Computed values

1. rhombohedral Ca₂Ag₃Ga [#166]: HSE06 lowest optical phonon at the zone centre (negative if imaginary) 68.06 cm⁻¹
2. SrMg5 [P6/mmm]: SevenNet-l3i5 (machine-learned potential) lowest optical phonon at the zone centre (negative if imaginary) 67.47 cm⁻¹
3. hexagonal MgTa₄InC₂ [#187]: PET-OMat-S (machine-learned potential) lowest optical phonon at the zone centre (negative if imaginary) 45.59 cm⁻¹
4. Ba2BiSbO2Te3 [Cm]: MACE-MPA-0 (machine-learned potential) lowest optical phonon at the zone centre (negative if imaginary) 44.26 cm⁻¹
5. rhombohedral Y₈S₃ [#166]: SevenNet-0 (machine-learned potential) lowest optical phonon at the zone centre (negative if imaginary) 22.68 cm⁻¹
6. hexagonal SiHBr₃ [#173], pressure: 8 GPa: HSE06+D3 lowest optical phonon at the zone centre (negative if imaginary) 72.61 cm⁻¹
7. orthorhombic sodium monouranate [#55], under +1.5% shear between [100] and [010]: r2SCAN lowest optical phonon at the zone centre (negative if imaginary) 57.83 cm⁻¹, mean electronic relative permittivity 3.578, long-wavelength refractive index (mean over directions) 1.891
8. tetragonal Ti₂Ir₃CuSi₄ [#115]: HSE06 lowest optical phonon at the zone centre (negative if imaginary) 57.75 cm⁻¹
9. tetragonal MnCo₂Ni [#119]: PET-OMat-S (machine-learned potential) lowest optical phonon at the zone centre (negative if imaginary) 220.3 cm⁻¹
10. orthorhombic Sn₂BAs [#63]: PET-OMAD-S (machine-learned potential) lowest optical phonon at the zone centre (negative if imaginary) 15.08 cm⁻¹
11. tetragonal Ca₂Ir₄GaSi₃ [#115]: SevenNet-l3i5 (machine-learned potential) lowest optical phonon at the zone centre (negative if imaginary) 49.32 cm⁻¹
12. Mn3Fe2Ni2 [R3m]: SevenNet-l3i5 (machine-learned potential) lowest optical phonon at the zone centre (negative if imaginary) 34.28 cm⁻¹
13. monoclinic C₆H₇NO₃ [#11]: r2SCAN+D3(BJ) lowest optical phonon at the zone centre (negative if imaginary) 51.98 cm⁻¹
14. NbMnFeGa [P-43m]: PBEsol lowest optical phonon at the zone centre (negative if imaginary) 147.5 cm⁻¹
15. Sc4AgNi2Cd [R-3m]: PET-OMat-S (machine-learned potential) lowest optical phonon at the zone centre (negative if imaginary) 40.30 cm⁻¹
16. tetragonal NbCo₃Al₂ [#123]: PBEsol lowest optical phonon at the zone centre (negative if imaginary) 136.3 cm⁻¹
17. cubic calcium disilicide [#212]: r2SCAN lowest optical phonon at the zone centre (negative if imaginary) 74.30 cm⁻¹
18. rhombohedral Rh₃Te₂ [#155]: PBEsol lowest optical phonon at the zone centre (negative if imaginary) 112.3 cm⁻¹
19. monoclinic LaRuGe₂ [#11]: MACE-MPA-0 (machine-learned potential) lowest optical phonon at the zone centre (negative if imaginary) 57.03 cm⁻¹
20. Rb2NaCoH6 [P-3m1]: SevenNet-0 (machine-learned potential) lowest optical phonon at the zone centre (negative if imaginary) -291.1 cm⁻¹
21. rhombohedral BaSrHf₂O₆ [#160]: PBEsol lowest optical phonon at the zone centre (negative if imaginary) -136.2 cm⁻¹, mean electronic relative permittivity 4.614, long-wavelength refractive index (mean over directions) 2.148, birefringence (extraordinary less ordinary index) -0.001
22. trigonal ScAgSe₂ [#156]: PBEsol lowest optical phonon at the zone centre (negative if imaginary) 58.15 cm⁻¹, mean electronic relative permittivity 10.44, long-wavelength refractive index (mean over directions) 3.232
23. orthorhombic Cu₂HgSiS₂Se₂ [#42]: r2SCAN lowest optical phonon at the zone centre (negative if imaginary) 30.78 cm⁻¹
24. tetragonal lutetium pyrogermanate [#96]: r2SCAN lowest optical phonon at the zone centre (negative if imaginary) 59.21 cm⁻¹, mean electronic relative permittivity 3.558, long-wavelength refractive index (mean over directions) 1.886, birefringence (extraordinary less ordinary index) -0.010